Q: What does PBEsol give for scheelite-type ZrGeO4?
A: The average high-frequency dielectric constant is 4.943, the isotropically averaged refractive index n(λ → ∞) is 2.223 and the linear birefringence (e-ray index minus o-ray index) is -0.061.

Q: What does PBE give for Al2AsP (space group P-4m2) (remark: doubtful)?
A: The average high-frequency dielectric constant is 8.791 and the isotropically averaged refractive index n(λ → ∞) is 2.965.

Q: What does PBEsol give for AlB5N6 (space group P31m)?
A: The average high-frequency dielectric constant is 4.699, the isotropically averaged refractive index n(λ → ∞) is 2.168 and the linear birefringence (e-ray index minus o-ray index) is 0.018.

Q: What does PBE give for Al4PSb2As (space group Cm) (remark: doubtful)?
A: The average high-frequency dielectric constant is 10.76 and the isotropically averaged refractive index n(λ → ∞) is 3.280.

Task: estimate the PBE result for YSc2Al3N6 (space group Cm).
Answer: average high-frequency dielectric constant 7.925 and isotropically averaged refractive index n(λ → ∞) 2.815

Q: What does LDA give for MgVPO6 (space group Cm)?
A: The average high-frequency dielectric constant is 3.615 and the isotropically averaged refractive index n(λ → ∞) is 1.901.

Q: What does r2SCAN give for Be2TeSe (space group P-4m2)?
A: The average high-frequency dielectric constant is 6.286 and the isotropically averaged refractive index n(λ → ∞) is 2.507.

Q: What does PBE+D3 give for CsKSnCl6 (space group F-43m)?
A: The average high-frequency dielectric constant is 2.923, the isotropically averaged refractive index n(λ → ∞) is 1.710 and the linear birefringence (e-ray index minus o-ray index) is 0.000.